Calculated properties

With r2SCAN+rVV10, we obtain for the etch step *RuCl + *Cl → RuCl2(g) (the Ru is an adatom, and takes Cl from the terrace) on RuAl(110) surface carrying 1.0 Cl atoms per nm² on its terrace (1.00 nm² cell) (remark: r2SCAN+rVV10's magnetism here may be an artefact) a Bader charge of the reacting Cl atom at the transition state of -0.66 e.

Calculations on a complex of fluorine incorporated on the oxygen sublattice and silicon incorporated on the germanium sublattice in alpha-quartz GeO2 [P3121] (charge +1, C1 symmetry, local vibrational mode: the 4th highest of 9, in a phonon gap) with r2SCAN meta-GGA yield a share of the mode's kinetic energy (on the defect's Si) of 0.33, a share of the mode's kinetic energy (on an O 1.62 Å from the defect's Si, the highest in share of 3 such) of 0.31, a share of the mode's kinetic energy (on a nearby Ge, the higher in share of 2 such) of 0.10, a share of the mode's kinetic energy (on an O 1.62 Å from the defect's Si, the 2nd highest in share of 3 such) of 0.09, a share of the mode's kinetic energy (on a nearby Ge, the lower in share of 2 such) of 0.05 and a share of the mode's kinetic energy (on an O 1.62 Å from the defect's Si, the 3rd highest in share of 3 such) of 0.05.

With HSE06 hybrid DFT, we obtain for a sulfur-vacancy complex in Ge (at the measured lattice, charge -1, spin 1/2, about Cs symmetry, nucleus: Ge with 4 Ge at 2.45 to 2.49 Å, 4.33 Å from the atom with the most spin, mean of 2 alike) (remark: probably depends on the cell's size; sensitive to the k-mesh; the isotropic part lacks core polarization) an isotropic ⁷³Ge hyperfine coupling a of -9.32 MHz and an axial ⁷³Ge hyperfine coupling b (A∥ = a + 2b) of -2.20 MHz.

With LAK on r2SCAN geometries, we obtain for an O atom (bonded to 3 In at 2.05 to 2.14 Å) in amorphous In-Ga oxide (In:Ga = 1:1) (defect-free, quenched sample 8) (remark: such values missed their lab check; a learned potential made the glass) a quadrupole coupling C_Q of ¹⁷O of 4.77 MHz.

With HISS, we obtain for the F dopant at the O site of amorphous In-Ga-O with cation ratio In:Ga = 3:1 (mean over sites) (remark: a learned potential made the glass; not checked against measurements; a lower hop is often missed; one hop doesn't show how mobile it is) a lowest single-hop barrier (charge +1, F moves to another place) of 1.77 eV.

With CCSD(T)//ωB97X-D3(BJ), we obtain for the gas-phase dissociative electron attachment e⁻ + GaCl3(NCMe) → GaCl2(NCMe) + Cl⁻ (NCMe: acetonitrile) (remark: not checked against measurements) a thermochemical threshold energy at 0 K of 0.97 eV.

Calculations on the reaction cyclo[CH2CH2CHCHCH]* → CpH* + H* on Al/Cu-terminated η2-CuAl(001) (axes b < c < a) with r2SCAN+rVV10//rev-vdW-DF2 (remark: the same calculation in rev-vdW-DF2 missed its lab check) yield an activation barrier from the adsorbed reactant of 1.13 eV.

With r2SCAN meta-GGA, we obtain for an O atom (bonded to 2 Ga and 1 Zn; 3.24 Å from the defect) at interstitial H (charge -1; as H on metal; nearest metals Zn at 1.7 Å, Zn at 1.7 Å, Ga at 2.6 Å, Ga at 3.0 Å and Zn at 3.6 Å) in a-In–Ga–Zn–O with cation ratio In:Ga:Zn = 1:3:2 (remark: such values missed their lab check; a learned potential made the glass; usually not the lowest form at this charge) a quadrupole coupling C_Q of ¹⁷O of 6.17 MHz and a field-gradient asymmetry η of 0.39.

Calculations on a surface O atom (bonded to Ti, and to Ti of the adsorbate; level with the adsorbate-free surface's top heavy atom; one of 2 alike) beside the adsorbed product of the step (O)2TiCl2* + H2O → (O)2TiCl(OH)* + HCl (earlier: TiCl4 binds at O-H and loses Cl as HCl, then the grafted group loses Cl as HCl to another O-H) on hydroxylated anatase TiO2 (001) facet with 4.7 singly coordinated OH groups per nm² (coverage 0.78 per nm²) with HSE06 ΔSCF on r2SCAN+rVV10 geometries (remark: its lab check passed, but had no case like this; the real surface's full reconstruction is left out; the product may have lower forms) yield a core-level O 1s binding energy (from the vacuum level of the adsorbate-free surface, calibrated to one measured line) of 536.00 eV and a core-level O 1s binding-energy shift (relative to the substrate's own line) of 0.25 eV.

Calculations on a Cl atom (in ClH2Si; bonded to Si; accepting an H bond from O) of reacted SiH2Cl2 (split into ClH3OSi (with OH from the slab, with no bond to the surface) and Cl (on Al)) on hydroxylated (0001)-oriented α-Al2O3 slab with 5.1 singly coordinated and 5.1 bridging OH groups per nm² (coverage 0.73 per nm²) with r2SCAN on r2SCAN+rVV10 geometries (remark: other products may be lower) yield a Bader charge of Cl (ground state) of -0.77 e, a Bader charge of Cl (with the core hole, counting its charge) of 0.03 e and an adsorbate's gain of Bader electrons with the core hole (which overstates the charge transfer) of 0.12.

Calculations on a complex of aluminum incorporated on the silicon sublattice and oxygen incorporated on the carbon sublattice in 4H-SiC (4H polytype, charge 0, spin 1/2, on the hexagonal site of C and the quasi-cubic site of Si, about C1 symmetry, nucleus: Al with 1 O at 1.94 Å and 3 C at 1.95 to 1.97 Å, part of the defect, 3.31 Å from the atom with the most spin) with DD-PBE0 on HSE06 geometries yield a quadrupole coupling eQVzz/h of ²⁷Al of 16.9 MHz and a net spin on the atom (in its Voronoi cell) of 0.023 electrons.

With r2SCAN meta-GGA, we obtain for a complex of nitrogen incorporated on the oxygen sublattice and silicon incorporated on the lanthanum sublattice in hexagonal La2O3 [P-3m1] (charge +2, at a 4-fold site of O, C1 symmetry, local vibrational mode: the 4th highest of 5) (remark: its lab check passed, but had no case like this) a harmonic wavenumber of 770 cm-1, a harmonic wavenumber (³⁰Si in place of ²⁸Si at the defect's Si) of 761 cm-1, a harmonic wavenumber (¹⁵N in place of ¹⁴N at the defect's N) of 769 cm-1 and a harmonic wavenumber (¹⁸O in place of ¹⁶O at an O 1.66 Å from the defect's Si) of 753 cm-1.

Calculations on vanadium (V, which isn't a vacancy) on Zr's site in monoclinic ZrO2 [P21/c] (charge -2, spin 3/2, about C1 symmetry, nucleus: O with 3 Zr at 2.11 to 2.21 Å and 1 V at 2.21 Å, 2.21 Å from the atom with the most spin) with DD-PBE0 on HSE06 geometries yield an isotropic ¹⁷O hyperfine coupling a of 1.59 MHz, an axial ¹⁷O hyperfine coupling b (A∥ = a + 2b) of 0.31 MHz, a quadrupole coupling eQVzz/h of ¹⁷O of -0.87 MHz and a net spin on the atom (in its Voronoi cell) of 0.031 electrons.

Calculations on the elementary step CH3CH(CH3)OH* → CH3CH(CH2)OH* + H* on O-covered Ru(0001) with 9.8 preadsorbed O atoms per nm² (1.02 nm² cell) with harmonic transition-state theory on optB88-vdW//rev-vdW-DF2 (remark: the same calculation in rev-vdW-DF2 missed its lab check on clean surfaces' barriers; the barrier may be too high, as the path starts above the reactants' lowest state; any barrier to entering the layer is left out; may be too fast, as any rise to the separated fragments isn't counted) yield a log10 of the reaction probability per collision from the gas (300 °C, if the layer doesn't block it) of -2.4.

With r2SCAN on HSE06 geometries, we obtain for Si on Ga's site next to a vacancy of Ga in zinc-blende GaAs [F-43m] (charge -1, spin 1/2, about C1 symmetry, nucleus: As with 4 Ga at 2.46 to 2.50 Å, 4.08 Å from the atom with the most spin) (remark: the isotropic part lacks core polarization; in a test radical the isotropic part was over 25% off the all-electron value) an isotropic ⁷⁵As hyperfine coupling a of 27.7 MHz and an axial ⁷⁵As hyperfine coupling b (A∥ = a + 2b) of 18.1 MHz.

With RPBE//r2SCAN+rVV10, we obtain for the reaction 1/2 Br2(g) → Br(surface) on Al(100) slab, initially bare, with Br surface coverage of 0.8 atoms per square nanometre (1.27 nm² cell) (remark: r2SCAN+rVV10 missed its lab check) a mean reaction energy (from zero up to this coverage) of -1.41 eV.

With PBEsol on HSE06 geometries, we obtain for bismuth incorporated on the silicon sublattice in Si2N2O [Cmc21] (charge -2, spin 1/2, about C1 symmetry, nucleus: N with 3 Si at 1.72 to 1.74 Å, 3.18 Å from the atom with the most spin) (remark: this charge is never the stable one) an isotropic ¹⁴N hyperfine coupling a of 14.9 MHz, an axial ¹⁴N hyperfine coupling b (A∥ = a + 2b) of 2.00 MHz, a quadrupole coupling eQVzz/h of ¹⁴N of -2.16 MHz and a net spin on the atom (in its Voronoi cell) of 0.068 electrons.

With r2SCAN meta-GGA, we obtain for interstitial indium diffusion in ZrB2 [P6/mmm] a magnetic moment of In (in the lowest state) of 0 μB, a relaxation volume (in the lowest state) of 31.6 Å³, a shortest In-B distance (in the lowest state) of 2.12 Å and a shortest In-Zr distance (in the lowest state) of 2.68 Å.

With r2SCAN meta-GGA, we obtain for an In atom (bonded to 6 O; 3.99 Å from the defect) at an O vacancy holding one H (charge +1; as H on metal; the missing O was bonded to 4 Zn; nearest metals Zn at 1.8 Å, Zn at 1.8 Å, Zn at 2.0 Å, Zn at 2.4 Å and Zn at 3.1 Å) in amorphous In-Zn-O with In:Zn = 1:2 (remark: such values missed their lab check, which had only other elements; a learned potential made the glass) a quadrupole coupling C_Q of ¹¹⁵In of 173 MHz and a field-gradient asymmetry η of 0.60.

With rev-vdW-DF2, we obtain for an ordered monolayer of the amine C4H11N (R-NH2 → RNH2*, R = butyl) on bare WC(0001), ending in W (3.9 molecules per nm², 2 per cell) a number of gauche bonds in the tails of 0 per cell, a mean number of bonds to the surface of 1 per molecule and a mean bond length from the molecule's N to the surface's W of 2.32 Å.

With r2SCAN-D4/SMD//B3LYP-D4, we obtain for the aqueous cleavage of the Si-Ge bond of SiH2(OH)-GeH3 (a cluster model of SiGe) by acid hydrolysis with H3O⁺ (3 further explicit waters, etchant at 1 mol/L, direct path with no adduct) (remark: this method missed its lab check; in ωB97M-V/SMD it lies below a neighboring minimum, so is no barrier from that side; probably too high, as the hydronium must stay beside the bond) a Gibbs energy of the second transition state relative to the separated reactants (2 H transfers, 25 °C) of 89.7 kJ/mol.

Calculations on the reaction CH3OH* → CH3O* + H* on Mo(110) precovered with 4.5 N(CH3)2 per nm² (1.12 nm² cell) with r2SCAN+rVV10//rev-vdW-DF2 (remark: the same calculation in rev-vdW-DF2 missed its lab check on clean surfaces' barriers; the layer rearranges into a higher form than its reference, and a lower one may exist; any barrier to entering the layer is left out) yield an energy of the transition state relative to the gas-phase reactant of -0.16 eV.

With r2SCAN+rVV10, we obtain for a surface Si atom (bonded to 3 N, and to O of the adsorbate; 0.3 Å below the adsorbate-free surface's top heavy atom) beside the adsorbed product of the step AlMe2(OiPr) → AlMe(OiPr)* + Me* on bare (0001) face of beta-Si3N4 (coverage 0.67 per nm²) (remark: the surface is metastable, as it has a lower form; the product may have lower forms) a shortest bond length Si-N of 1.62 Å, a longest bond length Si-N of 1.82 Å and a bond length Si-O (to the adsorbate) of 1.70 Å.

With r2SCAN-D4//ωB97X-D3(BJ), we obtain for the post-reaction complex of the ligand exchange MoCl5 + Al(C2H5)3 → Mo(C2H5)Cl4 + Al(C2H5)2Cl in the gas phase (doublet) (remark: not checked against measurements) an enthalpy at 298 K relative to the separated reactants of -177.7 kJ/mol.